First-principles data

Compound	Symmetry	Case	Method	Remark	Defect formation enthalpy ΔH_f [eV]
Ga2PSb	P1	neutral vacancy on the antimony sublattice (site 1 of 3), supercell size: 24 atoms, reference: pure elements	hybrid DFT (HSE06)	doubtful: it includes the strain energy of another functional's geometry	2.7
Ta-Cr compound Ta4Cr3	P6/mmm	neutral vacancy on the tantalum sublattice (14-fold site), 28-atom simulation cell, Cr-rich chemical potentials	DFT (r2SCAN)	-	3.6